Simulation summary

formula; symmetry; system; method; calculated band-gap energy [eV]; observed
LuBiO3; R-3; at 2 GPa; HSE06; 3.64; -
V3P; Pm-3n; -; HSE06; 0.00; -
Y2SiTe; C2/m; -; HSE06; 0.00; -
rutile GeO2; P42/mnm; +3% shear strain between [001] and [100]; DD-r2SCANH; 4.69; unstrained GeO2 (rutile, P42/mnm): band gap 4.68 eV